DFT results

Q: What does r²SCAN give for Ca5Mg [C2/m]?
A: The length of lattice vector a is 13.64 angstrom, the lattice parameter b is 4.186 angstrom, the cell length c is 8.706 angstrom, the ρ is 1.582 g/cm^3, the average nearest-neighbor distance is 3.525 angstrom and the conventional unit-cell parameter β is 108.5 degrees.